## wurtzite AlN (space group #186), C–vacancy complex (CN–VN), charge +3, Cs symmetry, atom: the defect's C, with 4 Al as neighbours
r²SCAN results
largest principal self-force constant with all other atoms frozen: 27.4 eV/Å²
on-site force constant along the intermediate principal axis (all other atoms fixed): 14.2 eV/Å²
smallest eigenvalue of the on-site force-constant matrix with all other atoms held fixed: 9.98 eV/Å²

## monoclinic O2Zr, C–Y complex (CO–YZr), charge +2, at a 3-fold site of O, C1 symmetry, atom: the defect's C, with 2 O, 2 Zr and 1 Y as neighbours
r²SCAN results
largest principal self-force constant with all other atoms frozen: 34.2 eV/Å²
on-site force constant along the intermediate principal axis (all other atoms fixed): 26.0 eV/Å²
smallest eigenvalue of the on-site force-constant matrix with all other atoms held fixed: 9.02 eV/Å²

## wurtzite BeO (space group #186), Li–H complex (Li_Be–H_i), charge 0, Cs symmetry, atom: the defect's Li, with 1 H, 4 O and 3 Be as neighbours
r²SCAN results
largest principal self-force constant with all other atoms frozen: 15.5 eV/Å²
on-site force constant along the intermediate principal axis (all other atoms fixed): 13.6 eV/Å²
smallest eigenvalue of the on-site force-constant matrix with all other atoms held fixed: 9.39 eV/Å²

## 4H-CSi, S–Si complex (SC–SiC), 4H polytype, charge +2, C1 symmetry, atom: the defect's Si, with 4 Si as neighbours
r²SCAN results
largest principal self-force constant with all other atoms frozen: 30.7 eV/Å²
on-site force constant along the intermediate principal axis (all other atoms fixed): 29.0 eV/Å²
smallest eigenvalue of the on-site force-constant matrix with all other atoms held fixed: 24.2 eV/Å²

## cubic O3Y2, Al–Hf complex (AlY–HfY), charge 0, C1 symmetry, atom: the defect's Al, with 4 O as neighbours
r²SCAN results
largest principal self-force constant with all other atoms frozen: 23.8 eV/Å²
on-site force constant along the intermediate principal axis (all other atoms fixed): 20.7 eV/Å²
smallest eigenvalue of the on-site force-constant matrix with all other atoms held fixed: 13.8 eV/Å²

## zincblende GaP (space group #216), N–H complex (N_P–H_i), charge +1, C3v symmetry, atom: the defect's N, with 1 H and 3 Ga as neighbours
r²SCAN results
largest principal self-force constant with all other atoms frozen: 43.9 eV/Å²
on-site force constant along the intermediate principal axis (all other atoms fixed): 12.2 eV/Å²
smallest eigenvalue of the on-site force-constant matrix with all other atoms held fixed: 12.2 eV/Å²

## zircon (O4SiZr), F–H complex (F_O–H_i), charge 0, C1 symmetry, atom: the defect's F, with 1 H, 1 Si, 2 Zr and 4 O as neighbours
r²SCAN results
largest principal self-force constant with all other atoms frozen: 10.4 eV/Å²
on-site force constant along the intermediate principal axis (all other atoms fixed): 8.94 eV/Å²
smallest eigenvalue of the on-site force-constant matrix with all other atoms held fixed: 7.02 eV/Å²

## ordered Hf0.5Zr0.5O2 (space group #7), H–H complex (H_i–H_i), polar orthorhombic phase, Hf and Zr in alternate (001) planes, charge -2, C1 symmetry, atom: the defect's H with the shorter distance to its nearest Zr, with 2 Zr, 4 O, 1 Hf and 1 H as neighbours
r²SCAN results
largest principal self-force constant with all other atoms frozen: 10.2 eV/Å²
on-site force constant along the intermediate principal axis (all other atoms fixed): 5.80 eV/Å²
smallest eigenvalue of the on-site force-constant matrix with all other atoms held fixed: 3.08 eV/Å²
ΔZPE (H − D, harmonic approximation): 69 meV